Computed values

Q: What does r2SCAN meta-GGA give for HfTi<sub>7</sub>Sn<sub>16</sub>O<sub>32</sub> in I222?
A: The mass per unit volume is 5.55 g/cm³, the energy relative to competing phases is 31 meV per atom and the atomisation energy per atom is 5.48 eV/atom.

Task: estimate the r²SCAN+rVV10 result for CoSnAs in P2<sub>1</sub>/c.
Answer: mass per unit volume 7.92 g/cm³, energy relative to competing phases 48 meV per atom, atomisation energy per atom 3.94 eV/atom and DOS at the Fermi level 0.47 per eV per atom